DFT results

r²SCAN + SOC run on δ-GeS2 [I4_1/acd], hole-type charge carriers finished: highest power factor over relaxation time (300 K) = 9.6 ×10¹⁰ W/(m K² s), highest power factor over relaxation time (600 K) = 9.8 ×10¹⁰ W/(m K² s), highest power factor over relaxation time (900 K) = 9.7 ×10¹⁰ W/(m K² s)
HSE06 + SOC run on H-LaBO3 [P21/m], holes finished: highest power factor over relaxation time (300 K) = 7.0 ×10¹⁰ W/(m K² s), highest power factor over relaxation time (600 K) = 18 ×10¹⁰ W/(m K² s), highest power factor over relaxation time (900 K) = 29 ×10¹⁰ W/(m K² s)